First-principles data

## fresnoite-type V3Tl2O8, ion: Cu, by: interstitial, directions: 1
a search for hops corrected in HSE06 (with a learned potential, which alone relaxed some or all structures) results
Em (Cu_i, lowest-barrier path, HSE06): 0.74 eV

## Ca2Sb2O7 (Fd-3m), ion: Cu, by: interstitial, directions: 1
a search for hops corrected in HSE06 (with a learned potential, which alone relaxed some or all structures) results
Em (Cu_i, lowest-barrier path, HSE06): 2.39 eV

## Cs2SnO3 (Cmcm), ion: Cu, by: interstitial, directions: 1
HSE06 (on a learned potential's structures, which DFT didn't relax again where its forces were small, with any size correction from that potential's own relaxations, and in HSE06's lattice) results
remark: here with no correction for the supercell's size
Em (Cu_i, lowest-barrier path, HSE06): 0.93 eV

## Nd3Ge2Si4N11 (P4bm), ion: Cu, by: interstitial, directions: 1
a search for hops corrected in HSE06 (with a learned potential, which alone relaxed some or all structures) results
remark: here with no correction for the supercell's size
Em (Cu_i, lowest-barrier path, HSE06): 2.71 eV